{"compound": "Nb(CH3)2Cl3 + Al(CH3)3 → Nb(CH3)3Cl2 + Al(CH3)2Cl (gas-phase ligand exchange)", "method": "ωB97X-D3(BJ)", "Nb–Cl interatomic distance for the bond that reacts in the first reactant [Å]": 2.31, "MBO of the reacting Nb–Cl bond in reactant 1": 1.15, "Hirshfeld atomic charge on niobium in reactant 1 [e]": 0.77, "Al–C interatomic distance for the bond undergoing reaction in the second reactant [Å]": 1.96, "MBO(Al–C) for the reacting bond in the second reactant": 1.05, "Hirshfeld partial charge on the Al atom of the second reactant [e]": 0.59}
{"compound": "NbH2Cl3 + BH3 → NbH3Cl2 + BH2Cl (gas-phase ligand exchange)", "method": "ωB97X-D3(BJ)", "Nb–Cl interatomic distance for the bond that reacts in the first reactant [Å]": 2.30, "MBO of the reacting Nb–Cl bond in reactant 1": 1.08, "Hirshfeld atomic charge on niobium in reactant 1 [e]": 0.67, "B–H interatomic distance for the bond undergoing reaction in the second reactant [Å]": 1.20, "MBO(B–H) for the reacting bond in the second reactant": 0.98, "Hirshfeld partial charge on the B atom of the second reactant [e]": 0.18}